strontium nickel palladium antimonide Sr2NiPd3Sb4 in P-4m2, no. 115
functional: DFT (r2SCAN)
mean net atomic charge of Sr from Bader analysis: 1.43 e
mean net atomic charge of Ni from Bader analysis: -0.21 e
mean net atomic charge of Pd from Bader analysis: -0.71 e
mean net atomic charge of Sb from Bader analysis: -0.13 e

rhodium gallium boride Rh5GaB2 in Immm, no. 71
functional: DFT (r2SCAN)
mean net atomic charge of Rh from Bader analysis: -0.18 e
mean net atomic charge of Ga from Bader analysis: 0.52 e
mean net atomic charge of B from Bader analysis: 0.20 e

magnesium chromium iridium boride Mg2CrIr5B2 in P4/mbm, no. 127
functional: DFT (r2SCAN)
mean net atomic charge of Mg from Bader analysis: 1.66 e
mean net atomic charge of Cr from Bader analysis: 1.03 e
mean net atomic charge of Ir from Bader analysis: -0.93 e
mean net atomic charge of B from Bader analysis: 0.14 e

V12GaSn3 in Pmmm
functional: DFT (r2SCAN)
mean net atomic charge of V from Bader analysis: 0.41 e
mean net atomic charge of Ga from Bader analysis: -1.13 e
mean net atomic charge of Sn from Bader analysis: -1.27 e

Cs2(O2)Br in C2/m, no. 12
functional: r2SCAN+rVV10
mean net atomic charge of Cs from Bader analysis: 0.86 e
mean net atomic charge of Br from Bader analysis: -0.82 e
mean net atomic charge of O from Bader analysis: -0.44 e

sodium silver mercury chloride NaAgHgCl4 in Imma, no. 74
functional: r2SCAN+rVV10
mean net atomic charge of Na from Bader analysis: 0.88 e
mean net atomic charge of Ag from Bader analysis: 0.63 e
mean net atomic charge of Hg from Bader analysis: 0.93 e
mean net atomic charge of Cl from Bader analysis: -0.61 e

lanthanum iridium selenide LaIr4Se8 in R-3m, no. 166
functional: DFT (r2SCAN)
mean net atomic charge of La from Bader analysis: 1.81 e
mean net atomic charge of Ir from Bader analysis: 0.25 e
mean net atomic charge of Se from Bader analysis: -0.35 e

potassium thallium vanadium chloride KTl2VCl6 in R-3, no. 148
functional: r2SCAN+U+rVV10
mean net atomic charge of K from Bader analysis: 0.85 e
mean net atomic charge of Tl from Bader analysis: 0.77 e
mean net atomic charge of V from Bader analysis: 1.80 e
mean net atomic charge of Cl from Bader analysis: -0.70 e

Ba2MnB6O12 in R-3, no. 148
functional: r2SCAN+U
mean net atomic charge of Ba from Bader analysis: 1.68 e
mean net atomic charge of Mn from Bader analysis: 1.60 e
mean net atomic charge of B from Bader analysis: 2.41 e
mean net atomic charge of O from Bader analysis: -1.62 e

rubidium sodium indium iodide RbNaInI6 in P1, no. 1
functional: r2SCAN+rVV10
mean net atomic charge of Rb from Bader analysis: 0.85 e
mean net atomic charge of Na from Bader analysis: 0.88 e
mean net atomic charge of In from Bader analysis: 1.15 e
mean net atomic charge of I from Bader analysis: -0.48 e

gold indium germanide Au5In2Ge2 in C2/m, no. 12
functional: DFT (r2SCAN)
mean net atomic charge of Au from Bader analysis: -0.52 e
mean net atomic charge of In from Bader analysis: 0.79 e
mean net atomic charge of Ge from Bader analysis: 0.51 e

Hf-Pd-Au compound HfPdAu in C2/m, no. 12
functional: DFT (r2SCAN)
mean net atomic charge of Hf from Bader analysis: 1.86 e
mean net atomic charge of Pd from Bader analysis: -0.83 e
mean net atomic charge of Au from Bader analysis: -1.03 e